Calculated properties

* ordered CdSe0.5Te0.5 (P3m1, trigonal), biaxially strained by +3% in the (0001) plane: DFT-PBEsol energy relative to the unstrained cell 12.46 meV/atom, mean in-plane stress, positive in tension 2.168 GPa